With optB88-vdW//rev-vdW-DF2, we obtain for the reaction MoO(Cp)* → MoO* + (Cp)* on Mo(111) (remark: the same calculation in rev-vdW-DF2 missed its lab check) an activation barrier from the adsorbed reactant of 0.50 eV.
With DFT (r2SCAN), we obtain for a Ga atom (bonded to 4 O; 3.70 Å from the defect) at interstitial H (charge +1; as a hydroxyl; nearest metals Zn at 2.6 Å, In at 2.6 Å, In at 2.7 Å, Zn at 2.9 Å and Zn at 3.1 Å) in amorphous InGaZnO4 of low density (5.24 g/cm³) (remark: such values missed their lab check; a learned potential made the glass) a quadrupole coupling C_Q of ⁷¹Ga of 19.3 MHz and a field-gradient asymmetry η of 0.35.
With rev-vdW-DF2, we obtain for the band of the antisymmetric C-H stretch of CH3 bonded to N (the highest in wavenumber of 3 such; one mode per cell) at the reacting site after the step O-H* + Hf(NEtMe)4 → O-Hf(NEtMe)3* + HNEtMe on hydroxylated (101) face of α-cristobalite SiO2 with 4.9 OH nm⁻² present as single silanols (simulation cell of 1.6 nm²) (remark: such values missed their lab check in r2SCAN+rVV10; the product may have lower forms) a harmonic wavenumber of 3050 cm-1.
With rev-vdW-DF2, we obtain for an ordered monolayer of the carboxylic acid C5H10O2 (R-COOH → RCOO* + ½ H2, R = butyl) on bare Ru(0001) surface (4.54 molecules/nm², 2 per cell) (remark: this kind of calculation missed its lab check; such changes were mostly too negative) a change in work function on coating of -1.59 eV.